Calculated properties

In4GeSb2Se (I-42m) by PBEsol+D3(BJ) (remark: without LO-TO splitting) => ω_max(Γ) 235 cm-1
FeGa2Si (P63/mmc), biaxial ε∥ = -1.2%, (0001) plane by HISS (remark: without LO-TO splitting) => ω_max(Γ) 422 cm-1
AuCu4Sb (F-43m) by HSEsol (remark: without LO-TO splitting) => ω_max(Γ) 305 cm-1
Ba2Sc2Si2O (I4/mmm) by r2SCAN meta-GGA (remark: without LO-TO splitting) => ω_max(Γ) 348 cm-1
NbMo2 (Cmcm), at 2 GPa by SevenNet-l3i5 (machine-learned potential) (remark: without LO-TO splitting) => ω_max(Γ) 218 cm-1
HfV2SiC4 (P3m1) by HSE06 hybrid DFT (remark: without LO-TO splitting) => ω_max(Γ) 727 cm-1
tetragonal BaPbO3 (I4/mcm), biaxial ε∥ = +1%, (100) plane by DFT (PBEsol) (remark: without LO-TO splitting) => ω_max(Γ) 582 cm-1
SrNiAuCd (R3m), +3% biaxial strain in the (11-20) plane by r2SCAN meta-GGA (remark: without LO-TO splitting) => ω_max(Γ) 196 cm-1
Pb3ZnSe3Te (R3m) by DFT (PBEsol) (remark: doubtful: this method may have relaxed the cell to another structure than the given one; without LO-TO splitting) => ω_max(Γ) 150 cm-1
In2Al2N3As (Cm), lattice fixed to that of In2Al2N3P by r2SCAN meta-GGA (remark: without LO-TO splitting) => ω_max(Γ) 695 cm-1
ordered AlP0.25As0.75 (P-4m2), biaxial ε∥ = +2%, (001) plane by DFT (PBEsol) (remark: without LO-TO splitting) => ω_max(Γ) 411 cm-1
Cd4Hg2S4TeSe (P1), biaxial ε∥ = +4.5%, (001) plane by MACE-MPA-0 (machine-learned potential) (remark: without LO-TO splitting) => ω_max(Γ) 239 cm-1